Mn<sub>5</sub>Ir [P-62m, hexagonal]
functional: OFR2
remark: doubtful: it includes the strain energy of another functional's geometry
heat of formation: 0.0 eV atom⁻¹

Pt2PdTe3Se3 [P31m]
functional: HSE06+D3(BJ)
heat of formation: -0.5 eV atom⁻¹

SrYCuSeTe<sub>2</sub> [Cmcm, orthorhombic]
functional: rSCAN
remark: doubtful: it includes the strain energy of another functional's geometry
heat of formation: -1.5 eV atom⁻¹

FeCoPt [P-6m2]
functional: SevenNet-l3i5 (machine-learned potential)
heat of formation: -0.2 eV atom⁻¹

Ba3WO6 [P21/c]
functional: DFT-r2SCAN
heat of formation: -2.9 eV atom⁻¹

SnSi<sub>4</sub>CGe<sub>4</sub> [P1, triclinic]
functional: DFT-r2SCAN
heat of formation: 0.1 eV atom⁻¹

LiH<sub>3</sub>SO [C2/m, monoclinic]
functional: MACE-MPA-0+D3(BJ) (machine-learned potential)
heat of formation: -0.9 eV atom⁻¹

ordered CoSi<sub>0.5</sub>Ge<sub>0.5</sub> [Cm, monoclinic]
functional: DFT-r2SCAN
heat of formation: -0.2 eV atom⁻¹